| crystal | space group | system | experiment | functional | remark | result |
|---|---|---|---|---|---|---|
| AlFe | Pm-3m | (111) slab, relaxed 1×1 slab, thickness 16.4 Å, interlayer spacing at the cut 0.82 Å, one side Fe-terminated and the other Al-terminated | - | r²SCAN | a lower, probably false magnetic state was set aside | work function (on the side cut with Fe outermost) 4.70 eV; work function (on the side cut with Al outermost) 4.75 eV |
| pseudomorphic 2 ML Mo/Ru(0001) | - | - | - | r²SCAN+rVV10 | the added element's arrangement is assumed | work function 5.18 eV |
| MoSi2 | I4/mmm | (001) cleavage with Ru replacing Mo atoms at the fracture plane, C11b structure, 2.44 Ru per nm² or 1 per 4 primitive cells of the plane, charge-neutral cell, cleaved between atomic planes 1.33 Å apart, Si-terminated on both sides, Ru at the relaxed surface after cleavage | - | r²SCAN | - | work function (of the face with Ru) 4.70 eV |
| Co | P63/mmc | cleavage through a sheet of La on Co sites in the (0001) plane, 4.78 La per nm² or 1 per 4 primitive cells of the plane, neutral cell, cut between atomic planes 1.98 Å apart, with La on the relaxed surface after cleaving | - | GGA-PBEsol | - | work function (of the face with La) 1.92 eV |
| NTi | Fm-3m | (111) crystal face, with Ti as the outermost atomic layer,, unreconstructed surface | - | RPBE on rescaled PBEsol geometries | not checked against measurements | work function 4.51 eV |
| Cd | P63/mmc | (10-10) surface, 15.4 Å slab, relaxed in the 1×1 cell, cut between atomic planes 1.71 Å apart | Cd (hcp (A3), P63/mmc): work function = 4.04 eV (photoelectric) | r²SCAN | may depend on the slab's thickness | work function 4.07 eV |
| W | Im-3m | (523) slab, stepped surface with (211) terraces, unreconstructed | W (Im-3m): work function = 4.53 eV (clean surface) | RPBE on rescaled PBEsol geometries | not checked against measurements | work function 4.23 eV |
| Mo | Im-3m | cleavage through a sheet of Si on Mo sites in the (100) plane, 2.52 Si per nm² or 1 per 4 primitive cells of the plane, neutral cell, cut between atomic planes 1.58 Å apart, with Si on the relaxed surface after cleaving | - | r²SCAN | r2SCAN probably overstates the clean faces' magnetism | work function (of the face with Si) 3.70 eV |
| IrAl3 | P63/mmc | (01-12) surface, Na3As-type structure, 16.0 Å slab, relaxed in the 1×1 cell, cut between atomic planes 0.89 Å apart, with Ir and Al outermost on both sides | - | r²SCAN | - | work function 4.25 eV |
| pseudomorphic 2 ML Pd/Cu(100) | - | - | - | r²SCAN+rVV10 | the added element's arrangement is assumed | work function 5.31 eV |
| Al2Cu | I4/mcm | (101) slab, C16-type, relaxed 1×1 slab of thickness 18.7 Å, cleaved between layers 1.20 Å apart, Al termination top and bottom | - | r²SCAN | - | work function 4.58 eV |
| AlN | F-43m | (100) slab, relaxed 1×1 slab, thickness 19.7 Å, interlayer spacing at the cut 1.09 Å, one side N-terminated and the other Al-terminated | - | r²SCAN | may depend on the slab's thickness | work function (on the side cut with N outermost) 6.95 eV; work function (on the side cut with Al outermost) 5.16 eV |
| CuPd | Pm-3m | (110) slab, 16.9 Å slab model cleaved across an interlayer gap of 2.11 Å, relaxed with (1×1) periodicity, each face ending in Cu and Pd atoms | - | r²SCAN | - | work function 5.04 eV |